transition-state theory on PBEsol with r2SCAN+rVV10's prefactor run on lone Hf ad-atom on Cu(100) (remark: the same calculation in r2SCAN+rVV10 missed its lab check on barriers; the prefactor is assumed, and may be tenfold off) finished: rate per path of exchange with a surface atom (25 °C) = 0.56 s⁻¹, rate per path of exchange with a surface atom (100 °C) = 180 s⁻¹, rate per path of exchange with a surface atom (250 °C) = 130000 s⁻¹, rate per path of exchange with a surface atom (400 °C) = 5.2e+06 s⁻¹
r2SCAN molecular dynamics run on bare W(110), one impact of a neutral 35 eV Ar atom, incident along the normal, aimed at a point 0.1 Å from the highest W atom, on a line that passes 0.10 Å from W at the top and 1.48 Å from W 2.1 Å below the top, slab at 0 K, depths below the host's highest atom, negative above it (remark: one trajectory, not a mean) finished: kinetic energy of the slab (at 1 fs) = 0.00 eV, kinetic energy of the slab (at 6 fs) = 0.00 eV, kinetic energy of the slab (at 11 fs) = 0.00 eV, kinetic energy of the slab (at 16 fs) = 0.00 eV, kinetic energy of the slab (at 21.3 fs) = 0.15 eV, kinetic energy of the slab (at 26.1 fs) = 5.52 eV
DFT-r2SCAN run on Li atom inserted into amorphous SiOCN containing 11% H, mean over cells' lowest sites (remark: not checked against measurements; the glass is a bond-switching model; charge or spin leaves the guest in some cells) finished: transition level above valence band (+1/0) = 3.60 eV
B2GP-PLYP-D3(BJ)//ωB97X-D3(BJ) run on gaseous ZrCp2Cl, name: chlorobis(cyclopentadienyl)zirconium (remark: not checked against measurements) finished: vertical ionization energy = 6.04 eV, adiabatic ionization energy = 6.04 eV, vertical electron affinity = 0.36 eV
PBEsol on r2SCAN+rVV10 geometries run on Ge-doped rutile TiO2 (1 Ge replacing Ti in 8 formula units), (110) film clamped to the lattice of SnO2, space group P1, the ideal rutile cell's axes a ≤ b (remark: not checked against measurements; for one orientation of the dopants) finished: mean Born effective charge of Ti along a = 5.52 e, mean Born effective charge of Ti along b = 5.55 e, mean Born effective charge of Ti along c = 6.11 e, mean Born effective charge of Ge along a = 4.94 e, mean Born effective charge of Ge along b = 4.92 e, mean Born effective charge of Ge along c = 5.39 e
HSE06 on r2SCAN geometries run on low-density amorphous InGaZnO4 (5.53 g/cm³), O atom (bonded to 1 In, 1 Ga and 2 Zn; 3.15 Å from the defect) at interstitial H (charge +1; as a hydroxyl; nearest metals In at 2.6 Å, In at 2.6 Å, Zn at 2.8 Å, Ga at 3.0 Å and Ga at 3.0 Å) (remark: such values missed their lab check; a learned potential made the glass) finished: quadrupole coupling C_Q of ¹⁷O = -2.30 MHz
r2SCAN+rVV10 run on tetragonal (P42/nmc) Hf0.5Zr0.5O2 with Y on 6.25% of the cation sites and compensating vacancies on 1.56% of the O sites, clamped to the polar phase's (001) plane at +2% biaxial strain, in its own lowest orientation, one quasi-random Hf15Zr15Y2O63 cell (remark: the tetragonal cell is distorted, and is tetragonal only on average) finished: mean Bader charge of Y = 2.25 e, mean Bader charge of Hf = 2.71 e, mean Bader charge of Zr = 2.68 e, mean Bader charge of O = -1.35 e
scalar-relativistic MP2 run on an isolated pair of neutral Ne and As atoms, lowest electronic state found, classical scattering by the repulsive part of the potential, by centre-of-mass energy (remark: not checked against measurements) finished: momentum-transfer cross section (at 100 eV) = 2.74 Å², momentum-transfer cross section (at 300 eV) = 1.65 Å², momentum-transfer cross section (at 1000 eV) = 0.788 Å², momentum-transfer cross section (at 3000 eV) = 0.357 Å²
PBEsol ΔSCF on r2SCAN+rVV10 geometries run on clean AlN(10-10), Cl atom (bonded to Al of the surface) of the adsorbed product of the step MoO2Cl2 → MoO2Cl* + Cl*, coverage 1.08 per nm² (remark: not checked against measurements; the product may have lower forms) finished: core-level Cl 2p3/2 binding-energy shift (relative to Cl bonded to Mo in gaseous MoO2Cl2) = -2.93 eV
r2SCAN ΔSCF on r2SCAN+rVV10 geometries run on bare Ru(0001), surface Ru atom (bonded to 9 Ru, and to B and Cl of the adsorbate; 0.1 Å above the adsorbate-free surface's top heavy atom; one of 3 alike) beside the adsorbed product of the step BCl3 → BCl2* + Cl*, coverage 0.99 per nm² (remark: its lab check passed, but had no case like this; the product may have lower forms) finished: core-level Ru 3d5/2 binding energy (from the Fermi level, calibrated to one measured line) = 279.77 eV, core-level Ru 3d5/2 binding-energy shift (relative to the substrate's own line) = -0.22 eV, initial-state part of the Ru 3d5/2 shift (relative to the substrate's own line) = -0.22 eV, final-state (screening) part of the Ru 3d5/2 shift (relative to the substrate's own line) = 0.00 eV
DFT-r2SCAN run on hcp Ru(0001) / 3 atomic planes of N-terminated rock-salt TiN(111) / fcc Rh(111) junction, listed from the bottom up, matched at 9:7:9 surface cells, strained by up to 1.4%, each crystal's close-packed rows turned from the last one's by 19° then 19° (remark: an idealized interface) finished: net Bader charge per area of the lower Ru = 6.8 e/nm², net Bader charge per area of the TiN = -9.7 e/nm², net Bader charge per area of the upper Rh = 2.9 e/nm²
HSE06 (partly with r2SCAN force constants) + T-matrix and Boltzmann transport run on 3C-SiC, Cd_C defect, charge +4, no free-carrier scattering, 1e20 defects/cm³ (remark: the same calculation in r2SCAN missed its lab check on dopants that give free carriers; the defect's scattering is probably a little low; from a small supercell, whose images affect the defect strongly; rough, as an atom is too loosely held to be harmonic) finished: lattice thermal conductivity at 200 K = 225 W/(m K), lattice thermal conductivity at 400 K = 152 W/(m K), lattice thermal conductivity at 600 K = 115 W/(m K)
transition-state theory on rev-vdW-DF2//r2SCAN+rVV10 run on a-SiO2 (4.1 OH/nm²), (2,4-dimethylpentadienyl)(ethylcyclopentadienyl)ruthenium adsorbed on a full inhibitor layer of bis(dimethylamino)dimethylsilane (bound by SiMe2(NMe2)2 + H* → SiC4H12N* + C2H7N; 2.1 per nm²), 1.45 nm² cell (remark: not checked against measurements; one patch of a glass that a learned potential made; the slab has a lower form; with estimated vibrations) finished: Arrhenius activation energy of molecular desorption (250 °C) = 0.65 eV, log10 of the rate constant of molecular desorption in s⁻¹ (150 °C) = 11.1, log10 of the rate constant of molecular desorption in s⁻¹ (250 °C) = 12.6
DFT-r2SCAN run on amorphous indium zinc oxide with an atomic In:Zn ratio of 1:3, O atom (bonded to 1 In and 2 Zn; 3.53 Å from the defect) at interstitial H (charge -1; as H on metal; nearest metals In at 2.0 Å, In at 2.1 Å, Zn at 2.4 Å, Zn at 2.6 Å and Zn at 2.7 Å) (remark: not checked against measurements; a learned potential made the glass; usually not the lowest form at this charge; without the cell's charged background, about 0.2 eV higher per unit of positive charge; with the core hole its sign may differ) finished: initial-state O 1s binding-energy shift (relative to its element's mean in the defect-free film) = -0.61 eV, initial-state O 1s binding-energy shift (relative to the same atom without the defect) = -0.12 eV
DFT-PBEsol run on Mo, Ir_Mo defect (remark: this method missed its lab check) finished: isotropic principal value of the elastic dipole (positive if it expands the crystal) = -2.3 eV
r2SCAN+rVV10//rev-vdW-DF2 run on dissociation of adsorbed Mo(NH2) into adsorbed Mo(NH) and H on Mo/N-terminated β-Mo2N(001) (remark: the same calculation in rev-vdW-DF2 missed its lab check) finished: activation barrier from the adsorbed reactant = 1.41 eV